## ZrSn2F8 (P-1)
diffusion Monte Carlo on cohesion (with LDA's fixed nodes) results
diffusion Monte Carlo cohesive energy: 4.88 eV/atom

## Cd2Ge2AsP3 (C2)
diffusion Monte Carlo on cohesion (with LDA's fixed nodes) results
diffusion Monte Carlo cohesive energy: 2.98 eV/atom